Calculated properties

When ErPtBi (F-43m) is calculated with r2SCAN, the occupation n_5d per Er atom is 2.1, the centre of gravity of the occupied Er 5d states with respect to the Fermi energy is -3.13 eV, the occupation n_5d per Pt atom is 9.0, the centre of gravity of the occupied Pt 5d states with respect to the Fermi energy is -3.93 eV, the occupation n_6s per Bi atom is 1.7 and the centre of gravity of the occupied Bi 6s states with respect to the Fermi energy is -11.89 eV.

When C13H12BrF3O2 (P21) is calculated with r2SCAN+rVV10, the occupation n_2p per C atom is 2.7, the C 2p-band center vs. VBM (occupied states) is -5.12 eV, the occupation n_1s per H atom is 0.6, the H 1s-band center vs. VBM (occupied states) is -5.69 eV, the occupation n_2p per O atom is 4.6 and the O 2p-band center vs. VBM (occupied states) is -4.16 eV.

When AgMnPtO6 (C2/c) is calculated with r2SCAN, the occupation n_4d per Ag atom is 9.2, the centre of gravity of the occupied Ag 4d states with respect to the Fermi energy is -3.62 eV, the occupation n_3d per Mn atom is 4.8, the centre of gravity of the occupied Mn 3d states with respect to the Fermi energy is -3.53 eV, the occupation n_5d per Pt atom is 7.2 and the centre of gravity of the occupied Pt 5d states with respect to the Fermi energy is -4.81 eV.

When CoCN2 (P63/mmc) is calculated with r2SCAN, the occupation n_3d per Co atom is 7.3, the Co 3d-band center vs. VBM (occupied states) is -2.40 eV, the occupation n_2p per C atom is 1.9, the C 2p-band center vs. VBM (occupied states) is -6.25 eV, the occupation n_2p per N atom is 4.1 and the N 2p-band center vs. VBM (occupied states) is -5.27 eV.